crystal & symmetry & functional & volume per atom [Å³ per atom] \\
\hline
Sc4Zr & I4/m & PET-OMAD-S (machine-learned potential) & 23.0 \\
CsPtF6 & R-3m & PBEsol & 18.5 \\